First-principles data

| Compound | Case | Theory | Remark | Transition-state destabilization relative to the clean surface, both energies referenced to the gas (positive = less stable) [eV] |
|---|---|---|---|---|
| elementary step CH3OH* → CH2OH* + H* on Mo(321) precovered with 2.4 cyclopentadienyl groups per nm² | 1.67 nm² cell | rev-vdW-DF2 | this method missed its lab check on clean surfaces' barriers; the layer has a lower arrangement that the search missed; the clean surface's cell may differ in width | 0.50 |
| reaction CH3OH* → CH2OH* + H* on Rh(211) precovered with 1.7 hfac per nm² | 1.78 nm² cell, hfac: hexafluoroacetylacetonate | r2SCAN+rVV10//rev-vdW-DF2 | the same calculation in rev-vdW-DF2 missed its lab check on clean surfaces' barriers; the layer has a lower arrangement that the search missed; the layer rearranges into a higher form than its reference, and a lower one may exist; the search may have missed a lower arrangement of the layer; the slab's lower magnetic state isn't used; the clean surface's cell may differ in width | -0.34 |
| reaction Me-amd* → CH3NC(CH3)NCH2* + H* on Ru(10-15) precovered with 23.6 B per nm² | 1.35 nm² cell, Me-amd: N,N'-dimethylacetamidinate | RPBE//rev-vdW-DF2 | the barrier may be far too high, as the path may not begin at the reactant's lowest pose; the surface itself rearranges; the search may have missed a lower arrangement of the layer; the barrier may be too low, as DFT didn't follow the whole path | -0.31 |